At the r2SCAN+rVV10 level, the band of the antisymmetric C-H stretch of CH3 bonded to Hf (2 modes per cell) at the reacting site after the step O-H* + HfCp2Me2 → O-Hf(C5H5)2Me* + CH4 on α-cristobalite SiO2(101) with 4.9 single silanols per nm² (1.6 nm² cell) (remark: such values missed their lab check in r2SCAN+rVV10; the product may have lower forms) shows a harmonic wave number of the lowest-energy mode in the band of 3062 cm^-1, a highest harmonic frequency in the band of 3077 cm^-1, a harmonic vibrational frequency for an electric field normal to the surface of 3077 cm^-1 and a harmonic wavenumber ν̃ probed by an in-plane electric field of 3063 cm^-1. At the r2SCAN+rVV10 level, the band of the rock of CH3 bonded to Ga (the 2nd highest in wavenumber of 3 such; 2 modes per cell) at the reacting site after the step GaMe3 → GaMe2* + Me* on bare Ir(111) surface (cell area 1.0 nm²) (remark: such values missed their lab check in r2SCAN+rVV10; the product may have lower forms) shows a harmonic wave number of the lowest-energy mode in the band of 676 cm^-1 and a highest harmonic frequency in the band of 707 cm^-1. According to r2SCAN+rVV10, the band of the bend of CH bonded to two C and Ru (mixed with the C-C stretch of CH bonded to two C and Ru; the 3rd highest in wavenumber of 5 such; 2 modes per cell) at the reacting site after the step O-H* + RuCp2 → O-Ru(C5H5)* + CpH on hydroxylated α-Al$_{2}$O$_{3}$(0001) surface with 15.3 bridging OH groups per nm² (cell area 1.4 nm²) (remark: such values missed their lab check in r2SCAN+rVV10; the product may have lower forms) has a harmonic wave number of the lowest-energy mode in the band of 994 cm^-1 and a highest harmonic frequency in the band of 1000 cm^-1.